When thermal atomic layer deposition of Rh on Rh(111) from RhCl3 and N2H4, with RhCl3 dosed first (doses: 10 Pa for 2 s then 100 Pa for 10 s, with 5 s purges) is calculated with a mean-field microkinetic model on optB88-vdW//rev-vdW-DF2 (worse than guessing on published processes) (remark: this model missed its lab check; unlimited, CVD-like growth from an endless supply of gas), the net growth per cycle of rhodium at a deposition temperature of 300 °C is 3.8 atoms/nm² and the net growth per cycle of rhodium at a deposition temperature of 400 °C is 56 atoms/nm².